PBE run on WAl₂ (Cmmm, orthorhombic) finished: DOS near EF (about ±0.2 eV) = 0.573 states/eV per atom
PBEsol run on CrCo₂Ge Heusler alloy, at p = 8 GPa (remark: doubtful) finished: DOS near EF (about ±0.2 eV) = 0.598 states/eV per atom, ⟨vF⟩ = 1.897 10⁵ m/s, maximum local spin moment = 2.064 μ_B